Simulation summary

DFT (PBEsol) predicts that MnFeNiO4 in Imma, no. 74 (under uniaxial strain of +1.6% in the [100] direction) has a magnetic moment of 0.1 μB per atom. DFT (r2SCAN) gives Cd3BeS3Se in R3m (+1.5% shear strain between [1-100] and [11-20]) an average nearest-neighbour interatomic distance of 2.312 Å, a minimum first-shell distance around Be of 2.146 Å and a d_max from Be to its first coordination shell of 2.292 Å.